Simulation summary

a thermal average over PBEsol's bands (fitted to HSE06's) gives Mg3HgS4 [P-43m] an n-type conductivity effective mass from HSE06 bands of 0.241 m0.

a thermal average over PBEsol's bands (fitted to HSE06's, with spin-orbit coupling) predicts that 3C-GeC (carriers: both) has an n-type conductivity effective mass from HSE06 bands of 0.319 m0 and a conductivity effective mass of holes from the HSE06 band structure of 0.590 m0.

a thermal average over PBEsol's bands (fitted to HSE06's) gives MgZn2O3 [Immm] (carriers: electrons) an n-type conductivity effective mass from HSE06 bands of 0.277 m0.

a thermal average over PBEsol's bands (fitted to HSE06's) gives zinc-blende BP [F-43m] (carriers: both) an n-type conductivity effective mass from HSE06 bands of 0.318 m0.

a thermal average over PBEsol's bands (fitted to HSE06's, with spin-orbit coupling) predicts that AlGaSb2 [P-4m2, #115] (carriers: electrons) has an n-type conductivity effective mass from HSE06 bands of 0.192 m0.

a thermal average over PBEsol's bands (fitted to HSE06's) gives AlGaCu2Se4 [I-4, #82] (carriers: electrons) an n-type conductivity effective mass from HSE06 bands of 0.156 m0.

a thermal average over PBEsol's bands (fitted to HSE06's) gives Bi3SmO6 [R3, #146] an n-type conductivity effective mass from HSE06 bands of 0.896 m0.

a thermal average over PBEsol's bands (fitted to HSE06's) predicts that 4H-SiC has an n-type conductivity effective mass from HSE06 bands of 0.360 m0.

a thermal average over PBEsol's bands (fitted to HSE06's, with spin-orbit coupling) gives YTlS2 [R-3m, #166] (carriers: both) an n-type conductivity effective mass from HSE06 bands of 0.957 m0.

a thermal average over PBEsol's bands (fitted to HSE06's, with spin-orbit coupling) predicts that BeCd4Te5 [I-4, #82] has an n-type conductivity effective mass from HSE06 bands of 0.129 m0.

a thermal average over PBEsol's bands (fitted to HSE06's, with spin-orbit coupling) predicts that BSb [F-43m] (carriers: electrons) has an n-type conductivity effective mass from HSE06 bands of 0.331 m0.

a thermal average over PBEsol's bands (fitted to HSE06's, with spin-orbit coupling) gives GaCoNbLi [F-43m, #216] (carriers: electrons) an n-type conductivity effective mass from HSE06 bands of 2.872 m0.

a thermal average over PBEsol's bands (fitted to HSE06's) predicts that InAl3O6 [R3] (carriers: electrons) has an n-type conductivity effective mass from HSE06 bands of 0.393 m0.

a thermal average over PBEsol's bands (fitted to HSE06's) gives Be2Si2C3 [I-4m2, #119] (carriers: electrons) an n-type conductivity effective mass from HSE06 bands of 0.308 m0.

a thermal average over PBEsol's bands (fitted to HSE06's, with spin-orbit coupling) gives CuAlTe2 [Pmc21] (carriers: electrons) an n-type conductivity effective mass from HSE06 bands of 0.283 m0.

a thermal average over PBEsol's bands (fitted to HSE06's, with spin-orbit coupling) predicts that Sn2BeMgP4 [I-4, #82] has an n-type conductivity effective mass from HSE06 bands of 0.300 m0.

a thermal average over PBEsol's bands (fitted to HSE06's) gives In2CdSiP4 [I-42m, #121] (carriers: electrons) an n-type conductivity effective mass from HSE06 bands of 0.158 m0.

a thermal average over PBEsol's bands (fitted to HSE06's) predicts that PrTlTe2 [R-3m, #166] (carriers: electrons) has an n-type conductivity effective mass from HSE06 bands of 0.742 m0.

a thermal average over PBEsol's bands (fitted to HSE06's) gives delafossite LaCuO2 [R-3m] an n-type conductivity effective mass from HSE06 bands of 0.726 m0.

a thermal average over PBEsol's bands (fitted to HSE06's, with spin-orbit coupling) gives zinc-blende AlSb (carriers: electrons) an n-type conductivity effective mass from HSE06 bands of 0.349 m0.

a thermal average over PBEsol's bands (fitted to HSE06's) gives ZnH2 [P4_2/mnm, #136] (carriers: electrons) an n-type conductivity effective mass from HSE06 bands of 0.279 m0.

a thermal average over PBEsol's bands (fitted to HSE06's, with spin-orbit coupling) predicts that WSe2 [R3m, #160] (carriers: electrons) has an n-type conductivity effective mass from HSE06 bands of 0.410 m0.

a thermal average over PBEsol's bands (fitted to HSE06's) predicts that α-TiNBr [Pmmn, #59] (carriers: electrons) has an n-type conductivity effective mass from HSE06 bands of 0.508 m0.

a thermal average over PBEsol's bands (fitted to HSE06's) predicts that NaSiB3 [Pnma, #62] (carriers: electrons) has an n-type conductivity effective mass from HSE06 bands of 0.594 m0.